Simulation summary

Crystal	Space group	Theory	Result
SiP<sub>2</sub>O<sub>7</sub>	#14	DFT (r2SCAN)	mean on-site interatomic force constant (IFC) for Si 459 N/m; mean on-site interatomic force constant (IFC) for P 1052 N/m; mean on-site interatomic force constant (IFC) for O 429 N/m
Mo<sub>3</sub>CsS<sub>3</sub>	#176	HSE06 + spin-orbit coupling	relaxation-time-normalized electrical conductivity of the undoped crystal parallel to the a axis at room temperature 0.0030 ×10¹⁸ per Ω m s; relaxation-time-normalized electrical conductivity of the undoped crystal parallel to the a axis at 600 K 0.0065 ×10¹⁸ per Ω m s; relaxation-time-normalized electrical conductivity of the undoped crystal parallel to the a axis at 900 K 0.0099 ×10¹⁸ per Ω m s; ratio of c-axis electrical conductivity to relaxation time at room temperature without doping 190 ×10¹⁸ per Ω m s; ratio of c-axis electrical conductivity to relaxation time at 600 K without doping 230 ×10¹⁸ per Ω m s; ratio of c-axis electrical conductivity to relaxation time at 900 K without doping 240 ×10¹⁸ per Ω m s